Computed values

* L12 NbRh₃: DFT (PBEsol) second-order elastic constant C44 201.7 GPa, direction-averaged Drude plasma frequency 5.689 eV, ρ0λ averaged over transport directions 9.379 10⁻¹⁶ Ω m², polycrystalline Poisson's ratio ν (Hill average) 0.256, longitudinal sound speed in the polycrystalline material 6.544 km/s, S-wave velocity of the polycrystalline material 3.747 km/s